First-principles data

| Formula | Space group | System | Method | Remark | Electronic DOS in a window of about ±0.4 eV centered on the Fermi energy [states/eV per atom] |
|---|---|---|---|---|---|
| Zr₅Al₂C₃ | C2/m, monoclinic | nitrogen substituting for carbon (site 1 of 2), 1/9 substitution | DFT-PBEsol | - | 0.338 |
| Hf₂SSe₂Te | P3m1, trigonal | antimony substituting for tellurium, 1/4 substitution | r2SCAN+D3(BJ) | doubtful: the average over energy may be far from the value at the Fermi level itself, and can even change the other way | 0.172 |